Calculated properties

Mo3Al intermetallic (#71), (010) face, 8.8 Å thin film / DFT-PBE / work function 4.71 eV
Mn3Zn2Al intermetallic (#123) / MACE-MPA-0 (machine-learned potential) (remark: without LO-TO splitting) / highest zone-center phonon frequency 299 cm-1
AuAg3, (0001) film, about 9 Å thick, with Pd for the outermost Ag / DFT-PBEsol (remark: doubtful) / density of states within about 0.2 eV of the Fermi level 0.437 states/eV per atom
K2Au3 intermetallic (#71), (100) face, 9.7 Å thin film / DFT-PBEsol / surface energy 0.44 J/m2
Al5Cu2Rh5NbTi (#99) / SevenNet-0 (machine-learned potential) / bulk modulus 157 GPa
ordered HgS0.5Se0.5(11-20) surface (#156), 8.5 Å thin film / DFT-PBEsol / theoretical smallest direct gap 0.887 eV
ThSb (Fm-3m), (001) surface, 18.9 Å film / DFT (LDA) / density of states within about 0.2 eV of the Fermi level 0.823 states/eV per atom
platinum palladium silicide PtPdSi2 (#26), neutral palladium antisite on the silicon site (next to 4 Pd, 2 Pt and 2 Si), relative to the pure elements, supercell of 32 atoms / PET-OMAD-S (machine-learned potential) / formation energy 0.62 eV
cadmium manganese sulfide Cd2MnS3 (#44) / DFT-PBEsol / hole mass (harmonic mean over directions) 0.217 m_e / shear modulus (Hill average) 16.86 GPa / Young's modulus (Hill average) 46.49 GPa / largest spin moment on one atom 4.110 μB
cubic SrCl2(111) surface, 4.0 Å thin film / HSE06@PBE / ionization energy 8.22 eV
Sn2GeSi (Cm) / DFT (LDA) (remark: doubtful) / mean Fermi velocity 8.460 10⁵ m/s
HfZr (P-6m2), (11-20) surface, 4.8 Å film / DFT-PBE / density of states within about 0.2 eV of the Fermi level 1.267 states/eV per atom
Cs4NaLiGa2Cl12 (R3m) / PBE+D3(BJ) / mean electron effective mass 0.79 m_e
rocksalt ZrN (#225), neutral oxygen in an interstitial position, supercell of 32 atoms, under nitrogen-rich conditions / SevenNet-l3i5 (machine-learned potential) / formation energy -0.40 eV
ordered Sn0.25Ge0.75 (#156), gallium atom occupying a germanium lattice site (site 3 of 9), site fraction 1/27 / DFT-PBEsol / lattice constant a 4.144 Å / lattice constant c 20.68 Å / mean distance from the doped site to its 4 nearest neighbours 2.483 Å / change in volume per atom -0.165 %
B1 LaTe(001) surface, 19.5 Å thin film / DFT-PBE / surface energy 0.36 J/m2